Computed values

bare (110)-oriented W, band of the W-O stretch of O bonded to C and W (mixed with the symmetric W-C stretch of C bonded to Mo, O and three W; 2 modes per cell) at the reacting site after the step Mo(CO)6 → Mo(CO)5* + CO*, cell area 1.1 nm² by rev-vdW-DF2 (remark: not checked against measurements; the product may have lower forms) => IR intensity per cell with the field normal to the surface 0.2 km/mol
IrSi (Pnma), Mo migration by the vacancy mechanism, on Ir's site, paired with a vacancy of Ir, axes b < a < c, rich limits set by the pure elements or spontaneous vacancies, ignoring other compounds by r2SCAN meta-GGA (remark: this method missed its lab check; an upper bound; diffusion in real samples may be far faster) => Q with thermal equilibrium vacancies (Ir-rich limit) 4.52 eV, Q with thermal equilibrium vacancies (Si-rich limit) 3.06 eV
normal spinel magnesium aluminum oxide, silicon-on-oxygen substitution (SiO) by G0W0 from r²SCAN + r²SCAN relaxation energies (remark: the host's gap may be too narrow; not converged with the cell's size; not checked against measurements) => ε(-1/-2) − E_v 6.83 eV
HCOOH* → CHOH* + O* on Mo(321) precovered with 1.2 C6H6/nm², surface cell area 1.67 nm² by rev-vdW-DF2 (remark: this method missed its lab check on clean surfaces' barriers) => E_a from the adsorbed reactant 0.48 eV, reverse activation barrier from the separately adsorbed products 1.64 eV
Zn2SnO4 (P4122) with Sb on 6.25% of the Sn sites (7.7×10²⁰ cm⁻³), periodic array of neutral dopants, at the undoped r2SCAN lattice by r2SCAN meta-GGA (remark: not checked against measurements) => mean lattice strain Δa/a on cell relaxation 0.117 %, fractional change in the c lattice constant if the supercell were relaxed 0.090 %, relative change in lattice parameter perpendicular to c at zero stress 0.130 %, Δa/a per unit doping concentration 1.51 Å^3, calculated strain-induced band-gap shift (dopant lattice strain only) -0.014 eV
amorphous In-Ga-Zn-O (In:Ga:Zn = 1:3:2), O atom (of a hydroxyl; neighbours Ga at 1.95 Å (which has 5 O), Ga at 1.99 Å (5 O); H at 0.974 Å; 0.97 Å from the defect) at interstitial H (charge +1; as a hydroxyl; nearest metals Ga at 2.5 Å, Ga at 2.5 Å, Ga at 3.3 Å, Zn at 3.4 Å and Ga at 3.5 Å) by HSE06 on r²SCAN geometries (remark: such values missed their lab check; a learned potential made the glass) => ¹⁷O quadrupole coupling C_Q (eQV_zz/h) 8.66 MHz, electric field gradient asymmetry parameter 0.56
fluorinated monoclinic HfO2(-111), with 18.3 F per nm², reaction Hf(C2H5)2* + 2 F* → Hf vacancy + HfF2(C2H5)2(g) at a top Hf atom (originally bonded to 6 F; already out on the surface, 6.3 Å from its lattice site), in a rebuilt form of the surface, 1.31 nm² cell by rev-vdW-DF2//r²SCAN+rVV10 (remark: not checked against measurements; the surface has many rebuilt forms, and lower ones may exist; the surface is metastable, as it has a lower form) => energy change on desorption of the etch product 1.95 eV
α-cristobalite SiO2(101) slab bearing 4.9 single silanols (≡Si-OH) per square nanometer of surface, band of the Si-O stretch of OH bonded to Si (mixed with the bend of OH bonded to Si; motion of the slab's own bonds; the lower in wavenumber of 2 such; 2 modes per cell) at the reacting site before the step O-MoOCl3* + H2O → O-MoOCl2(OH)* + HCl (earlier: MoOCl4 binds at O-H and loses Cl as HCl), cell area 1.6 nm² by GGA-PBEsol => mean bond length ⟨r⟩ of the stretching bonds 1.642 Å